Simulation summary

Formula	Method	Remark	Thermochemical onset at 0 K [eV]
gas-phase Bi(OH)⁺ production via e⁻ + Bi(OH)2 → Bi(OH)⁺ + OH + 2e⁻	PBE0-D3(BJ)//ωB97X-D3(BJ)	not checked against measurements	10.50
gas-phase dissociative ionization e⁻ + WPhCl5 → WPhCl4 + Cl⁺ + 2 e⁻	ωB97M-V//ωB97X-D3(BJ)	not checked against measurements	14.60